MnCdC₂O₆ (R-3) by PET-OMat-S (machine-learned potential) → elastic constant C44 34.67 GPa, Poisson's ratio (Hill average) 0.321, longitudinal speed of sound in a polycrystal 5.808 km/s, transverse speed of sound in a polycrystal 2.984 km/s, elastic Debye temperature 442.2 K